Simulation summary

Within SevenNet-l3i5 (machine-learned potential), CsGaS2-mC16 is found to have a shear modulus (Hill average) of 5.37 GPa, a Young's modulus (Hill average) of 14.07 GPa, a Poisson's ratio (Hill average) of 0.311, a longitudinal speed of sound in a polycrystal of 2.422 km/s, a transverse speed of sound in a polycrystal of 1.267 km/s and an elastic Debye temperature of 131.4 K.

Within PET-OMAD-S (machine-learned potential), IrPtSi2 (Pmc21) is found to have a shear modulus (Hill average) of 83.74 GPa and a Young's modulus (Hill average) of 220.8 GPa.

BiSbSe2Te (R-3m) was studied in SevenNet-l3i5+D3(BJ) (machine-learned potential), where its shear modulus (Hill average) equals 15.71 GPa, its Young's modulus (Hill average) equals 40.54 GPa, its elastic constant C11 equals 65.39 GPa, its elastic constant C12 equals 27.49 GPa, its elastic constant C13 equals 23.40 GPa and its elastic constant C33 equals 32.23 GPa.

Cu2InAlO4 (P-3m1) was studied in MACE-MPA-0 (machine-learned potential), where its shear modulus (Hill average) equals 42.74 GPa, its Young's modulus (Hill average) equals 115.5 GPa, its elastic constant C11 equals 172.8 GPa, its elastic constant C12 equals 81.48 GPa, its elastic constant C13 equals 87.91 GPa and its elastic constant C33 equals 378.4 GPa.